compound, system, method, remark, result
non-crystalline In–Ga–Zn oxide with [In]:[Ga]:[Zn] = 2:1:3, "O atom (bonded to 1 In, 1 Ga and 2 Zn at 1.93 to 2.13 Å), quenched structure 3, no defects", r²SCAN with semicore states, such values missed their lab check; a learned potential made the glass, nuclear quadrupole coupling constant C_Q of ¹⁷O 1.88 MHz
non-crystalline In–Ga–Zn oxide with [In]:[Ga]:[Zn] = 3:2:1, "O atom (bonded to 1 In, 1 Ga and 1 Zn; 3.06 Å from the defect) at an O vacancy (charge +2; the missing O was bonded to 1 In, 1 Ga and 1 Zn; nearest metals In at 2.2 Å, Ga at 2.5 Å, Zn at 2.7 Å, Zn at 2.7 Å and In at 3.5 Å)", r²SCAN, such values missed their lab check; a learned potential made the glass, nuclear quadrupole coupling constant C_Q of ¹⁷O 5.73 MHz; ηQ 0.49
amorphous Ga-Zn-O with Ga:Zn = 1:2, "O atom (bonded to 4 Zn; 3.83 Å from the defect) at interstitial H (charge +1; as a hydroxyl; nearest metals Zn at 2.4 Å, Ga at 2.4 Å, Zn at 2.5 Å, Zn at 2.7 Å and Ga at 2.9 Å)", LAK on r²SCAN geometries, such values missed their lab check; a learned potential made the glass, nuclear quadrupole coupling constant C_Q of ¹⁷O 4.04 MHz
amorphous In-Ga-Zn oxide (In:Ga:Zn = 1:4:1), "O atom (of a hydroxyl; neighbours Zn at 2.01 Å (which has 4 O), In at 2.16 Å (5 O); H at 0.966 Å; 0.97 Å from the defect) at interstitial H (charge -1; as a hydroxyl; nearest metals Zn at 2.7 Å, In at 2.7 Å, In at 3.1 Å, Zn at 3.2 Å and Ga at 3.3 Å)", r²SCAN, "such values missed their lab check; a learned potential made the glass; metals trap two of the electrons, and in HSE06 such forms are almost never as stable as charge +1", nuclear quadrupole coupling constant C_Q of ¹⁷O -6.77 MHz; ηQ 0.57
amorphous Ga-Zn-O with Ga:Zn = 1:5, "O atom (bonded to 2 Ga and 1 Zn at 1.79 to 2.12 Å), quenched structure 5, no defects", LAK on r²SCAN geometries, such values missed their lab check; a learned potential made the glass, nuclear quadrupole coupling constant C_Q of ¹⁷O 4.83 MHz
amorphous Ga-Zn-O with Ga:Zn = 2:1, "O atom (bonded to 2 Ga and 1 Zn; 3.65 Å from the defect) at interstitial H (charge -1; as H on metal; nearest metals Ga at 1.6 Å, Zn at 1.9 Å, Ga at 3.0 Å, Ga at 3.3 Å and Ga at 3.6 Å)", LAK on r²SCAN geometries, "such values missed their lab check; a learned potential made the glass; usually not the lowest form at this charge; includes a lasting rearrangement of the glass; the sign means little, as η is near 1", nuclear quadrupole coupling constant C_Q of ¹⁷O 4.27 MHz
amorphous Ga2O3, "O atom (bonded to 3 Ga at 1.90 to 1.92 Å), defect-free, quenched sample 7", r²SCAN with semicore states, such values missed their lab check; a learned potential made the glass, nuclear quadrupole coupling constant C_Q of ¹⁷O 5.59 MHz
non-crystalline In–Ga–Zn oxide with [In]:[Ga]:[Zn] = 2:1:1, "O atom (bonded to 3 In and 1 Zn at 1.96 to 2.23 Å), quenched structure 8, no defects", LAK on r²SCAN geometries, such values missed their lab check; a learned potential made the glass, nuclear quadrupole coupling constant C_Q of ¹⁷O -2.21 MHz
non-crystalline In–Ga–Zn oxide with [In]:[Ga]:[Zn] = 5:1:3, "O atom (bonded to 3 In and 1 Zn at 2.01 to 2.27 Å), quenched structure 6, no defects", r²SCAN with semicore states, such values missed their lab check; a learned potential made the glass, nuclear quadrupole coupling constant C_Q of ¹⁷O -2.76 MHz
amorphous-phase In2O3, "O atom (bonded to 4 In; 3.21 Å from the defect) at two interstitial H from a split H2 (charge 0; as one H on metal and a hydroxyl; the metals nearest to either H are In at 1.7 Å, In at 2.7 Å, In at 2.8 Å, In at 2.9 Å and In at 3.2 Å)", LAK on r²SCAN geometries, such values missed their lab check; a learned potential made the glass; includes a lasting rearrangement of the glass, nuclear quadrupole coupling constant C_Q of ¹⁷O -1.53 MHz
non-crystalline In–Ga–Zn oxide with [In]:[Ga]:[Zn] = 2:1:2, "O atom (bonded to 1 In, 1 Ga and 1 Zn; 2.90 Å from the defect) at an O vacancy holding two H (charge 0; as two H on metals; the missing O was bonded to 1 In, 1 Ga and 1 Zn; nearest metals Ga at 1.7 Å, Zn at 2.1 Å, In at 2.2 Å, Zn at 3.4 Å and Ga at 3.5 Å)", HSE06 on r²SCAN geometries, such values missed their lab check; a learned potential made the glass, nuclear quadrupole coupling constant C_Q of ¹⁷O 4.73 MHz
amorphous-phase InGaZnO4, "O atom (bonded to 2 In and 1 Ga; 3.09 Å from the defect) at an O vacancy with one H 2.2 Å away (charge -1; as H on metal; the missing O was bonded to 1 In, 1 Ga and 1 Zn; the metals nearest to the vacant site are In at 1.6 Å, Ga at 1.7 Å, Zn at 2.5 Å, Zn at 2.7 Å and Ga at 3.7 Å)", LAK on r²SCAN geometries, "such values missed their lab check; a learned potential made the glass; metals trap two of the electrons, and in HSE06 such forms are almost never as stable as charge +1", nuclear quadrupole coupling constant C_Q of ¹⁷O 4.52 MHz
amorphous Ga-Zn-O with Ga:Zn = 1:1, "O atom (bonded to 1 Ga and 3 Zn; 2.75 Å from the defect) at an O vacancy (charge +2; the missing O was bonded to 2 Ga and 1 Zn; nearest metals Zn at 1.6 Å, Ga at 2.2 Å, Ga at 2.6 Å, Zn at 3.2 Å and Ga at 3.3 Å)", LAK on r²SCAN geometries, such values missed their lab check; a learned potential made the glass; includes a lasting rearrangement of the glass, nuclear quadrupole coupling constant C_Q of ¹⁷O 1.39 MHz
amorphous In-Ga oxide (In:Ga = 1:2), "O atom (bonded to 1 In and 2 Ga; 2.95 Å from the defect) at an O vacancy holding one H (charge +1; as H on metal; the missing O was bonded to 1 In and 3 Ga; nearest metals Ga at 1.9 Å, Ga at 1.9 Å, Ga at 2.4 Å, In at 2.7 Å and Ga at 3.2 Å)", r²SCAN, such values missed their lab check; a learned potential made the glass, nuclear quadrupole coupling constant C_Q of ¹⁷O 5.54 MHz; ηQ 0.59
non-crystalline In–Ga–Zn oxide with [In]:[Ga]:[Zn] = 2:3:1, "O atom (bonded to 1 In and 2 Ga; 2.94 Å from the defect) at an O vacancy holding one H (charge -1; as H on metal; the missing O was bonded to 3 In; nearest metals In at 1.8 Å, In at 2.3 Å, In at 2.5 Å, Zn at 2.9 Å and Ga at 3.0 Å)", r²SCAN, "such values missed their lab check; a learned potential made the glass; metals trap two of the electrons, and in HSE06 such forms are almost never as stable as charge +1", nuclear quadrupole coupling constant C_Q of ¹⁷O 5.99 MHz; ηQ 0.15
non-crystalline In–Ga–Zn oxide with [In]:[Ga]:[Zn] = 3:1:1, "O atom (bonded to 3 In and 1 Zn at 2.00 to 2.28 Å), quenched structure 5, no defects", LAK on r²SCAN geometries, such values missed their lab check; a learned potential made the glass, nuclear quadrupole coupling constant C_Q of ¹⁷O -1.29 MHz
amorphous In-Ga-Zn oxide (In:Ga:Zn = 1:3:6), "O atom (bonded to 1 Ga and 3 Zn; 3.16 Å from the defect) at an O vacancy (charge +2; the missing O was bonded to 2 Ga and 1 Zn; nearest metals Ga at 2.0 Å, Zn at 2.5 Å, Zn at 3.1 Å, Ga at 3.2 Å and Zn at 3.4 Å)", HSE06 on r²SCAN geometries, such values missed their lab check; a learned potential made the glass; includes a lasting rearrangement of the glass, nuclear quadrupole coupling constant C_Q of ¹⁷O 3.70 MHz
amorphous In-Ga-O with In:Ga = 1:5, "O atom (bonded to 3 Ga; 3.31 Å from the defect) at interstitial H (charge +1; as a hydroxyl; nearest metals Ga at 2.5 Å, Ga at 2.6 Å, In at 2.7 Å, Ga at 3.2 Å and Ga at 3.4 Å)", HSE06 on r²SCAN geometries, such values missed their lab check; a learned potential made the glass; includes a lasting rearrangement of the glass, nuclear quadrupole coupling constant C_Q of ¹⁷O 6.79 MHz
amorphous Ga-Zn-O with Ga:Zn = 5:1, "O atom (bonded to 3 Ga at 1.86 to 1.91 Å) (the lower in coupling of 2 such), quenched structure 3, no defects", r²SCAN with semicore states, such values missed their lab check; a learned potential made the glass, nuclear quadrupole coupling constant C_Q of ¹⁷O 5.73 MHz
amorphous In-Zn-O with In:Zn = 1:5, "O atom (bonded to 4 Zn; 1.71 Å from the defect) at interstitial H (charge -1; as a hydroxyl; nearest metals Zn at 2.4 Å, Zn at 2.4 Å, Zn at 2.4 Å, Zn at 2.6 Å and Zn at 2.7 Å)", HSE06 on r²SCAN geometries, "such values missed their lab check; a learned potential made the glass; metals trap two of the electrons, and in HSE06 such forms are almost never as stable as charge +1; includes a lasting rearrangement of the glass", nuclear quadrupole coupling constant C_Q of ¹⁷O 4.12 MHz
amorphous In-Ga-Zn oxide (In:Ga:Zn = 4:1:1), "O atom (bonded to 3 In and 1 Zn; 2.88 Å from the defect) at interstitial H (charge +1; as a hydroxyl; nearest metals Zn at 2.5 Å, In at 2.6 Å, In at 2.6 Å, In at 3.3 Å and Zn at 3.4 Å)", r²SCAN, such values missed their lab check; a learned potential made the glass, nuclear quadrupole coupling constant C_Q of ¹⁷O -1.55 MHz; ηQ 0.59
amorphous In-Zn-O with In:Zn = 5:1, "O atom (bonded to 3 In; 3.26 Å from the defect) at two interstitial H from a split H2 (charge 0; as one H on metal and a hydroxyl; the metals nearest to either H are In at 1.8 Å, Zn at 2.3 Å, Zn at 2.4 Å, In at 2.8 Å and In at 2.8 Å)", HSE06 on r²SCAN geometries, such values missed their lab check; a learned potential made the glass, nuclear quadrupole coupling constant C_Q of ¹⁷O 3.60 MHz
amorphous In-Ga-O with In:Ga = 3:1, "O atom (bonded to 2 In and 2 Ga; 3.45 Å from the defect) at interstitial H (charge -1; as a hydroxyl; nearest metals In at 2.5 Å, Ga at 2.7 Å, In at 2.8 Å, In at 2.8 Å and In at 3.1 Å)", HSE06 on r²SCAN geometries, "such values missed their lab check; a learned potential made the glass; metals trap two of the electrons, and in HSE06 such forms are almost never as stable as charge +1", nuclear quadrupole coupling constant C_Q of ¹⁷O 1.68 MHz
amorphous In-Zn-O with In:Zn = 2:1, "O atom (bonded to 3 In and 1 Zn; 2.92 Å from the defect) at an O vacancy holding one H (charge +1; as H on metal; the missing O was bonded to 3 In and 1 Zn; nearest metals Zn at 2.0 Å, In at 2.1 Å, In at 2.2 Å, In at 2.8 Å and In at 3.5 Å)", r²SCAN, such values missed their lab check; a learned potential made the glass, nuclear quadrupole coupling constant C_Q of ¹⁷O -1.81 MHz; ηQ 0.85
amorphous In-Ga-O with In:Ga = 2:1, "O atom (bonded to 4 In; 2.41 Å from the defect) at an O vacancy holding one H (charge +1; as H on metal; the missing O was bonded to 4 In; nearest metals In at 2.0 Å, In at 2.3 Å, In at 2.4 Å, In at 2.5 Å and In at 3.3 Å)", LAK on r²SCAN geometries, such values missed their lab check; a learned potential made the glass; includes a lasting rearrangement of the glass, nuclear quadrupole coupling constant C_Q of ¹⁷O 2.06 MHz
amorphous In-Zn oxide (In:Zn = 1:3), "O atom (bonded to 1 In and 3 Zn; 2.97 Å from the defect) at interstitial H (charge -1; as H on metal; nearest metals Zn at 1.6 Å, In at 1.9 Å, Zn at 2.4 Å, Zn at 3.1 Å and Zn at 3.4 Å)", r²SCAN, such values missed their lab check; a learned potential made the glass; usually not the lowest form at this charge, nuclear quadrupole coupling constant C_Q of ¹⁷O -1.45 MHz; ηQ 0.81
amorphous In-Ga-O with In:Ga = 1:1, "O atom (bonded to 4 In; 2.93 Å from the defect) at two interstitial H from a split H2 (charge 0; as one H on metal and a hydroxyl; the metals nearest to either H are In at 1.8 Å, Ga at 2.3 Å, In at 2.7 Å, In at 2.7 Å and In at 2.8 Å)", r²SCAN, "such values missed their lab check; a learned potential made the glass; the sign means little, as η is near 1", nuclear quadrupole coupling constant C_Q of ¹⁷O -1.65 MHz; ηQ 0.93
amorphous In-Zn-O with In:Zn = 1:2, "O atom (bonded to 2 In and 2 Zn; to 2 In and 1 Zn without the defect; 2.75 Å from the defect) at interstitial H (charge -1; as a hydroxyl; nearest metals Zn at 2.4 Å, Zn at 2.4 Å, Zn at 2.4 Å, Zn at 2.4 Å and In at 2.5 Å)", r²SCAN, "such values missed their lab check; a learned potential made the glass; it may ionize in a larger cell; metals trap two of the electrons, and in HSE06 such forms are almost never as stable as charge +1", nuclear quadrupole coupling constant C_Q of ¹⁷O 2.39 MHz; ηQ 0.76